Computed values

According to r²SCAN+rVV10, SrAgTeI [R3̄m] has a V/N of 34.8 Å3/atom.
At the r2SCAN level, Na₂SrPuF₈ [I4̄m2] shows a size of the spin moment per plutonium atom with spin-orbit interaction included of 3.44 Bohr magnetons and a total spin magnetization with SOC of 3.85 μB per formula unit.
At the r²SCAN+rVV10 level, Sr2YGaTe5 [Cmc21] shows a calculated lowest direct energy gap with spin–orbit effects of 0.62 eV.
At the r2SCAN level, SrPd₃Si [P4/nmm] shows a stiffness coefficient c11 of 152 GPa, a stiffness coefficient c12 of 60.0 GPa, a stiffness coefficient c13 of 95.4 GPa, a stiffness coefficient c33 of 168 GPa, a stiffness coefficient c44 of 46.8 GPa and a stiffness coefficient c66 of 47.9 GPa.